HSE06 gives Er2MoO6 (C2/c) (remark: 4f moments left out) a magnetic moment of 0.00 μB/atom.
r²SCAN gives Ni6GaTe2 (I4mm) a magnetic moment of 0.00 μB/atom.